{"formula": "pyrochlore Yb2Ti2O7", "xc": "BLYP", "polycrystalline shear modulus G [GPa]": 89.0, "E_iso [GPa]": 226, "ν_iso": 0.271, "elastic tensor component C11 [GPa]": 299, "elastic tensor component C12 [GPa]": 96.8, "elastic tensor component C13 [GPa]": 96.8}
{"formula": "Cs2AgVS4", "sg": "No. 70", "xc": "PBE0", "calculated direct gap E_g^dir [eV]": 3.38}